Computed values

Calculations on KMnF₄ (space group R3̄) with PBE yield a heat of formation of -2.62 eV per atom.
With r²SCAN, we obtain for CoCrO4 (space group I-4) a heat of formation of -1.58 eV per atom.